DFT results

When BePb₂SnTe₄ (#10) is calculated with r2SCAN meta-GGA, the density of states within about 0.2 eV of the Fermi energy is 0.061 states/eV per atom. We ran DFT-LDA on CrGeNi (#194) (remark: not the ground state) and found that its density of states within about 0.2 eV of the Fermi energy is 0.815 states/eV per atom, its spin polarization near the Fermi level is 3.09 %, its largest on-site spin moment is 1.450 Bohr magnetons, its E_MCA (positive: easy axis, negative: easy plane) is -0.001 meV per atom, its K_MCA (> 0 for an easy axis) is -0.019 MJ/m³ and its local orbital moment on the most magnetic species is -0.010 Bohr magnetons. We ran MS0 on AlCo₆ (#148) and found that its density of states within about 0.2 eV of the Fermi energy is 0.776 states/eV per atom, its spin polarization near the Fermi level is -59.16 % and its largest on-site spin moment is 1.822 Bohr magnetons. When Br₂Cl₄CsIrRb (#119) is calculated with MS-PBEl, the density of states within about 0.2 eV of the Fermi energy is 0.723 states/eV per atom, the spin polarization near the Fermi level is -86.62 % and the largest on-site spin moment is 0.619 Bohr magnetons. We ran vdW-DF3-opt2 on Cu₂InPd₄Y (#166) (remark: doubtful) and found that its density of states within about 0.2 eV of the Fermi energy is 0.454 states/eV per atom. When D019 Ti3In (P63/mmc) is calculated with AM05, the density of states within about 0.2 eV of the Fermi energy is 0.995 states/eV per atom. We ran DFT-LDA on Ge₂NiZr (#129) (remark: doubtful) and found that its density of states within about 0.2 eV of the Fermi energy is 0.611 states/eV per atom. When BaHfP₂ (#129) (in the unit cell of BaTiP₂) is calculated with DFT (PBEsol), the density of states within about 0.2 eV of the Fermi energy is 0.074 states/eV per atom. When As₄Te₃ (#166) ((0001) in-plane biaxial strain of -1.6%) is calculated with DFT (PBEsol) (remark: doubtful: it relaxed to a cell whose proportions differ from the given one's by over 8%), the density of states within about 0.2 eV of the Fermi energy is 0.153 states/eV per atom, the strain energy per atom is 4.299 meV per atom and the average of the two in-plane principal stresses (tension taken as positive) is -1.597 GPa. We ran optB88-vdW on B₂Ir (#59) (at 15 GPa) and found that its density of states within about 0.2 eV of the Fermi energy is 0.262 states/eV per atom. We ran DFT (PBEsol) on Cs₂FeI₆Na (#164) and found that its density of states within about 0.2 eV of the Fermi energy is 0.743 states/eV per atom, its spin polarization near the Fermi level is -39.72 % and its largest on-site spin moment is 3.516 Bohr magnetons. When EuAg2Si2 (I4/mmm) (+1.6% biaxial strain in the (110) plane) is calculated with DFT (PBEsol), the density of states within about 0.2 eV of the Fermi energy is 1.417 states/eV per atom, the spin polarization near the Fermi level is 80.29 %, the largest on-site spin moment is 6.457 Bohr magnetons, the strain energy per atom is 4.776 meV per atom and the average of the two in-plane principal stresses (tension taken as positive) is 2.701 GPa.